DFT results

When tetragonal Sr2TiRuO6 (P4/mmm, No. 123) (at p = 4.5 GPa) is calculated with PBEsol, the density of states within about 0.2 eV of the Fermi energy is 0.352 states/eV per atom, the spin polarization near the Fermi level is 14.11 % and the highest spin moment of any atom is 0.317 μB. When hexagonal NaSn2AsBr2 (P-6m2, No. 187) is calculated with PBEsol, the density of states within about 0.2 eV of the Fermi energy is 0.130 states/eV per atom, the Hill-averaged shear modulus GH is 13.58 GPa, the aggregate Young's modulus Y (VRH) is 35.81 GPa, the C11 is 43.68 GPa, the C12 is 21.30 GPa and the C13 is 25.41 GPa. When cubic MnFe3 (Pm-3m, No. 221) (+1.5% biaxial strain parallel to (001), zero out-of-plane strain) is calculated with r2SCAN (remark: doubtful), the density of states within about 0.2 eV of the Fermi energy is 1.532 states/eV per atom and the average Fermi velocity is 2.806 10⁵ m/s. When rhombohedral CsCd4As3 (R-3m, No. 166) is calculated with r2SCAN, the density of states within about 0.2 eV of the Fermi energy is 0.035 states/eV per atom. We ran LDA on tetragonal Ni3Au5 (P4mm, No. 99) (remark: doubtful) and found that its density of states within about 0.2 eV of the Fermi energy is 0.835 states/eV per atom and its spin polarization near the Fermi level is -32.76 %. When monoclinic ordered Co2Hf0.5Zr0.5Si2 (C2/m, No. 12) (applied [001]–[010] shear of +5.4%) is calculated with PBEsol, the density of states within about 0.2 eV of the Fermi energy is 0.572 states/eV per atom. We ran PBEsol on rhombohedral ordered In0.5Ga0.5P0.5Sb0.5 (R3m, No. 160) (-2.4% uniaxial strain parallel to [0001]) and found that its density of states within about 0.2 eV of the Fermi energy is 0.140 states/eV per atom. We ran PBE on hexagonal La2Ni2I (P-6m2, No. 187) (-1.5% biaxial strain parallel to (11-20)) and found that its density of states within about 0.2 eV of the Fermi energy is 0.970 states/eV per atom, its strain energy is 2.603 meV per atom and its average in-plane stress (σxx + σyy)/2 (tensile > 0) is -1.025 GPa.